Simulation summary

Ga2Al3PAs4 in I-4m2 | DFT (PBEsol) | electron effective mass 0.14 m_e
BiSbSeTe2 in R3m, sheet, 2 layers | PBE+D3(BJ) | electron effective mass 0.08 m_e